First-principles data

monoclinic Nb10C7 (C2/m)
functional: r2SCAN meta-GGA
bulk modulus: 236 GPa

trigonal Sr2H3I (P-3m1)
functional: r2SCAN meta-GGA
bulk modulus: 35 GPa

monoclinic NiS3O9 (Cc)
functional: r²SCAN+U
bulk modulus: 30 GPa

orthorhombic MgB2C2 (Cmce)
functional: r2SCAN meta-GGA
bulk modulus: 165 GPa

orthorhombic KO2 (Immm)
functional: r2SCAN meta-GGA
bulk modulus: 27 GPa

orthorhombic Ag3Dy2CsTe5 (Cmcm)
functional: r²SCAN+rVV10
bulk modulus: 39 GPa

cubic CrSrO3
functional: r2SCAN meta-GGA
bulk modulus: 194 GPa
expt.: bulk modulus = 178 GPa (perovskite, 298 K, high-pressure x-ray diffraction)

MgPtO3 (R-3)
functional: r2SCAN meta-GGA
bulk modulus: 177 GPa

orthorhombic GaTi3N (Cmcm)
functional: r2SCAN meta-GGA
bulk modulus: 167 GPa

Y2CTe (P63/mmc)
functional: r2SCAN meta-GGA
bulk modulus: 92 GPa

cubic SnCu4Ca (F-43m)
functional: r2SCAN meta-GGA
bulk modulus: 100 GPa

trigonal Y2O2Te (P-3m1)
functional: r2SCAN meta-GGA
bulk modulus: 104 GPa

half-Heusler CaLiP (F-43m)
functional: r2SCAN meta-GGA
bulk modulus: 44 GPa

tetragonal PbRhMn2 (I-4m2)
functional: DFT (PBEsol)
bulk modulus: 128 GPa

orthorhombic SrLiSb (Pnma)
functional: r2SCAN meta-GGA
bulk modulus: 36 GPa

orthorhombic Sn2Mg5Sr (Immm)
functional: r2SCAN meta-GGA
bulk modulus: 41 GPa

orthorhombic GaZnON (Pmc21)
functional: r2SCAN meta-GGA
bulk modulus: 160 GPa

monoclinic Ga7InN8 (Cm)
functional: r2SCAN meta-GGA
bulk modulus: 187 GPa

tetragonal Co4TaTi5 (P4/mmm)
functional: r2SCAN meta-GGA
bulk modulus: 158 GPa

monoclinic Mo2AsS2 (P21/m)
functional: r2SCAN meta-GGA
bulk modulus: 107 GPa

rhombohedral GaCu2Sr (R-3m)
functional: r²SCAN+rVV10
bulk modulus: 63 GPa

orthorhombic Al3AgAs2Se2 (Fmm2)
functional: r2SCAN meta-GGA
bulk modulus: 67 GPa

epsilon-Cu3Sb
functional: r2SCAN meta-GGA
bulk modulus: 97 GPa

hexagonal PdMnAs (P-62m)
functional: r2SCAN meta-GGA
bulk modulus: 119 GPa

rhombohedral WIn6O12 (R-3), NM calculation
functional: r2SCAN meta-GGA
bulk modulus: 174 GPa

cubic MoNa2O4
functional: r2SCAN meta-GGA
bulk modulus: 60 GPa

monoclinic Mo2Cu3O9 (P21/m)
functional: r2SCAN meta-GGA
bulk modulus: 58 GPa

RuSi4P4 (P1)
functional: r²SCAN+rVV10
bulk modulus: 131 GPa

rhombohedral Ta3ZrC4 (R-3m)
functional: r2SCAN meta-GGA
bulk modulus: 311 GPa

Nd2GaTe (Cmcm)
functional: r2SCAN meta-GGA
bulk modulus: 61 GPa

monoclinic Nb2Se2S (P21/m)
functional: r2SCAN meta-GGA
bulk modulus: 78 GPa

orthorhombic Ir3CaSi2 (Imma)
functional: r2SCAN meta-GGA
bulk modulus: 195 GPa